gaseous GaMeI2, name: diiodo(methyl)gallium | r²SCAN-D4//ωB97X-D3(BJ) (remark: not checked against measurements) | adiabatic ionisation potential (AIP): 8.83 eV | adiabatic electron affinity: 1.54 eV
gaseous AlH(iPr), name: hydrido(isopropyl)aluminium | r²SCAN-D4//ωB97X-D3(BJ) | adiabatic ionisation potential (AIP): 6.59 eV
gaseous Mg(iPr), name: isopropylmagnesium | ωB97M-V//ωB97X-D3(BJ) (remark: not checked against measurements) | adiabatic ionisation potential (AIP): 6.27 eV
gaseous CF3CF2CHOH | ωB97M-V//ωB97X-D3(BJ) (remark: not checked against measurements) | adiabatic ionisation potential (AIP): 8.12 eV
gaseous SiOBr, name: bromooxosilicon | B2GP-PLYP-D3(BJ)//ωB97X-D3(BJ) | adiabatic ionisation potential (AIP): 9.01 eV
gaseous BHF, name: fluorohydridoboron | ωB97M-V//ωB97X-D3(BJ) | adiabatic ionisation potential (AIP): 7.82 eV
gaseous TiCl3I, name: trichloroiodotitanium | PBE0-D3(BJ)//ωB97X-D3(BJ) (remark: not checked against measurements) | adiabatic ionisation potential (AIP): 9.71 eV | adiabatic electron affinity: 2.95 eV
gaseous CF3CF(O)CF3 | ωB97M-V//ωB97X-D3(BJ) (remark: not checked against measurements) | adiabatic ionization potential with rearrangement of the cation: 7.92 eV
gaseous GeClI3, name: chlorotriiodogermane | r²SCAN-D4//ωB97X-D3(BJ) (remark: not checked against measurements) | adiabatic ionisation potential (AIP): 9.15 eV | adiabatic electron affinity: 2.76 eV
gaseous Mo(CNMe), name: (methyl isocyanide)molybdenum | CCSD(T)//ωB97X-D3(BJ) (remark: not checked against measurements; a ground state's spin is unsure) | adiabatic ionisation potential (AIP): 5.31 eV | vertical EA: 0.89 eV | adiabatic electron affinity: 0.97 eV
gaseous MoCl5(NH2), name: amidopentachloromolybdenum | B2GP-PLYP-D3(BJ)//ωB97X-D3(BJ) (remark: not checked against measurements; spin-contaminated) | adiabatic ionization potential with rearrangement of the cation: 9.27 eV | adiabatic electron affinity: 3.95 eV | anion vertical detachment energy: 4.01 eV
gaseous InH(NHMe), name: hydrido(methylamido)indium | ωB97M-V//ωB97X-D3(BJ) (remark: not checked against measurements) | adiabatic ionisation potential (AIP): 6.51 eV